LiO (11-20) [P-6m2], 7.8 Å thin film by HSE06 hybrid DFT → specific surface energy 0.95 J m⁻²